Computed values

[r2SCAN] TiAu4Zn5 [P4/mmm]: per-atom electron population of the occupied Ti(3d) states = 3.2, DOS-weighted average of E − EF over occupied Ti 3d states = -1.56 eV, per-atom electron population of the occupied Au(5d) states = 9.8, DOS-weighted average of E − EF over occupied Au 5d states = -5.14 eV, per-atom electron population of the occupied Zn(3d) states = 10, DOS-weighted average of E − EF over occupied Zn 3d states = -7.78 eV
[r2SCAN] Au6CuPt2 [#12]: imaginary part of the interband dielectric function at 3 eV = 9.6, imaginary part of the interband dielectric function at 5 eV = 5.3
[r2SCAN] Ga4Pt2CaSr [#38]: DOS(EF) (with SOC) = 0.40 per eV per atom
[r2SCAN] MnYC2 [#63]: magnetic moment at the Y site = -0.06 μ_B, magnetic moment at the Mn site = 1.95 μ_B, magnetic moment at the C site = -0.04 μ_B
[r2SCAN] RuCePO [#129]: L* = 68, a* value = 4, b* = 4, CIE 1976 a,b chroma = 6
[r2SCAN] Pd9Bi2Sb [P4/mmm]: unscreened intraband plasma energy = 4.23 eV, lowest bare plasma energy over all polarisations = 4.00 eV, lowest volume plasmon energy Ep = 13.59 eV, −ε1/ε2 at 633 nm = 0.21, absorptance averaged over the solar spectrum in the opaque limit = 39 %, visible light transmission (VLT) through a 10 nm film = 16 %
[r2SCAN] ordered Hf0.5Zr0.5Ni3 [#194]: enthalpy of formation = -0.47 eV atom⁻¹
[r2SCAN] Sc3AgGa12 [P4/mmm]: per-atom electron population of the occupied Sc(3d) states = 2.1, DOS-weighted average of E − EF over occupied Sc 3d states = -2.32 eV, per-atom electron population of the occupied Ag(4d) states = 9.7, DOS-weighted average of E − EF over occupied Ag 4d states = -5.65 eV, per-atom electron population of the occupied Ga(4s) states = 1.1, DOS-weighted average of E − EF over occupied Ga 4s states = -6.30 eV
[r2SCAN+rVV10] Ba3Zn2Bi4 [C2/m]: density of states at the Fermi level = 0.16 per eV per atom
[r2SCAN+rVV10] Cu3Te2O6F2 [#12]: net magnetic moment μ = 0.00 μB/atom
[r2SCAN] Pt3NiY2Ge4 [#115]: distance between the nearest platinum and germanium atoms = 2.44 Å, distance between the nearest nickel and germanium atoms = 2.46 Å, distance between the nearest yttrium and germanium atoms = 3.16 Å
[HSE06] C15H20N2O2 [C2]: calculated min. direct gap = 4.15 eV, calculated E_gap with SO coupling = 4.13 eV
[r2SCAN] PtCo2Nb2 [#127]: shear modulus = 108 GPa, elastic modulus = 279 GPa, Poisson's ratio (μ) = 0.29, crystal density = 11.7 g/cm³, modulus of hydrostatic compression = 224 GPa, universal elastic anisotropy (AU) = 0.18
[HSE06] Yb2SI2 [#166]: calculated energy band gap = 1.76 eV
[r2SCAN] Ag2EuBaSe2F2 [#99]: magnetic moment at the Eu site = 6.74 μ_B
[r2SCAN shifted to the HSE06 gap] Rb2CuPu3O12 [P-1]: refractive index at 589 nm at 43° to the c axis = 2.16, principal refractive index at 589 nm (28° from b) = 2.33, refractive index n at 3° from [100] (λ = 589 nm) = 2.51